Computed values

B1 AlN / MEAM (force field) / energy relative to the wurtzite structure: 66.22 meV/atom
zinc-blende InN / TPSS / energy relative to the wurtzite structure: 12.16 meV/atom
zinc-blende GaN / LDA / energy relative to the wurtzite structure: 4.28 meV/atom
rock-salt CdS / PBE+D3(BJ) / energy relative to the wurtzite structure: 54.31 meV/atom